Calculated properties

When AgBi<sub>2</sub>PO<sub>6</sub> (space group P2/m, no. 10) is calculated with DFT-PBEsol (remark: doubtful: the gap is so narrow that the bands may be inverted), the hole mass (harmonic mean over directions) is 1.646 m_e. When Ba<sub>2</sub>RhVO<sub>6</sub> (space group Fm-3m, no. 225) is calculated with DFT (LDA) (remark: doubtful), the hole mass (harmonic mean over directions) is 2.050 m_e. We ran mBJ on RbRhSe<sub>2</sub> (space group R-3m, no. 166) and found that its hole mass (harmonic mean over directions) is 1.308 m_e. When Cs<sub>2</sub>SrMgBr<sub>6</sub> (space group Fm-3m, no. 225) is calculated with MS0 (remark: doubtful), the hole mass (harmonic mean over directions) is 1.495 m_e.